Calculated properties

Q: What does B3LYP-D4/C-PCM give for the first transition state in the aqueous cleavage of the B-N bond of B(NH2)2-NHB(NH2)2 (a cluster model of boron nitride) by acid hydrolysis with H3O⁺ (3 further explicit waters, etchant at 1 mol/L, associative path; at this point: B-O forms)?
A: The B–N_LG distance (LG: leaving group) is 1.450 angstrom, the imag. freq. (abs. value) is 215 cm-1, the bond-forming B–O distance is 1.944 angstrom and the angle between the incoming and leaving groups at the reaction center is 100 deg.

Q: What does ωB97X-D3(BJ) give for the reactant complex of the gas-phase ligand exchange Ti(N(CH3)2)2Cl2 + BH3 → TiH(N(CH3)2)Cl2 + BH2N(CH3)2 (calculated as a singlet)?
A: The B–N distance (bond formed in the reaction) is 3.43 angstrom and the MBO of the B–N bond that forms in the reaction is 0.00.

Task: estimate the B3LYP-D4/C-PCM result for the third transition state in the aqueous cleavage of the B-N bond of B(NH2)(OH)-NHB(NH2)2 (a cluster model of boron nitride) by HF (3 further explicit waters, etchant at 1 mol/L, associative path; at this point: H transfer).
Answer: B–N_LG distance (LG: leaving group) 1.625 angstrom and imag. freq. (abs. value) 991 cm-1